crystal	symmetry	functional	computed VBM–CBM gap [eV]
GdBi15Te15Se16S	P1	HSE06	0.43
AgBe2InTe4	I-42m, tetragonal	HSE06+D3	1.58
Al3F11	P21/c, monoclinic	HSE06	6.96
Li4CdGe2TeSe6	Cc	HSE06	2.69
Li2GeSe3	Cc, monoclinic	HSE06	2.27
BaMg2CdGa2Ge2O10F2	C2	HSE06	4.57
Cu2Zn3SiS6	C2, monoclinic	HSE06	2.60
Ag4PbMg13In2Te20	I-4, tetragonal	r2SCANh	1.03
CeHf6O9N3	P1, triclinic	HSE06	2.92
ordered In1.5Al0.5O3	Ia-3, cubic	HSE06	3.09
CuBF4	I-4, tetragonal	HSE06	3.76
Na2Ti2SbO3(PO4)3	P-1, triclinic	HSE06	4.57
Sr4Sb6O19	I23, cubic	HSE06	3.43
NbMnSi	P-62m, hexagonal	HSE06	0.00
La3Bi2Ga3O12	Ia-3d, cubic	r2SCANh	3.03
Ta8InTe	I4mm, tetragonal	r2SCAN+rVV10	0.00
Li2CaS2	P-3m1	HSE06	4.37
perovskite KMgF3	Pm-3m, cubic	HSE06	9.61
NiPd15BeBi7	P1, triclinic	r2SCAN	0.00
Sr2Pb3O8	C2/m	r2SCAN	1.66
CaAg3Nb11O30	R3, rhombohedral	HSE06	2.74
V9S11	C2/m, monoclinic	HSE06	0.58
Sc(SH)S	P3m1, trigonal	HSE06	3.17
ScGaTe3	Cmc21, orthorhombic	G0W0 with spin-orbit coupling	1.13